Simulation summary

## GaRh<sub>2</sub>Fe<sub>2</sub> (R-3m)
r2SCAN results
magnetic moment: 1.5 μB/atom

## HfTaRe2 (Fm-3m)
r2SCAN results
magnetic moment: 0.0 μB/atom

## ScGeSi (Cmcm)
r2SCAN results
magnetic moment: 0.0 μB/atom

## Al<sub>16</sub>LuBa<sub>7</sub>O<sub>32</sub> (P1)
r2SCAN results
remark: the magnetic order is undecided
magnetic moment: 0.0 μB/atom

## TaNi2Te3 (P21/m)
r2SCAN+rVV10 results
magnetic moment: 0.0 μB/atom

## HgCu<sub>2</sub>O<sub>4</sub> (I4<sub>1</sub>/a)
r2SCAN results
magnetic moment: 0.0 μB/atom

## MnAsO<sub>4</sub> (P2<sub>1</sub>/c)
r2SCAN+U results
magnetic moment: 0.7 μB/atom

## GaTb<sub>3</sub>S<sub>2</sub> (Immm)
HSE06 results
remark: 4f moments left out
magnetic moment: 0.0 μB/atom

## Al<sub>3</sub>GaAs<sub>4</sub> (I-43m)
r2SCAN results
magnetic moment: 0.0 μB/atom

## Zn<sub>3</sub>Ag<sub>4</sub> (I4/mmm)
r2SCAN+rVV10 results
magnetic moment: 0.0 μB/atom

## Al<sub>2</sub>Zr<sub>4</sub>S (C2/m)
r2SCAN results
magnetic moment: 0.0 μB/atom

## ZnCu<sub>2</sub>GeSe<sub>2</sub>S<sub>2</sub> (Pmn2<sub>1</sub>)
HSE06 results
magnetic moment: 0.0 μB/atom

## Na6ScNb3Si6O24 (P1)
r2SCAN results
magnetic moment: 0.0 μB/atom

## RuBa<sub>3</sub>O<sub>6</sub> (P2<sub>1</sub>/c)
r2SCAN results
magnetic moment: 0.0 μB/atom

## Ta<sub>2</sub>Se (P-3m1)
vdW-DF-cx results
magnetic moment: 0.0 μB/atom

## SnNb2(CP3O12)(PO4)3 (R3)
r2SCANh results
magnetic moment: 0.0 μB/atom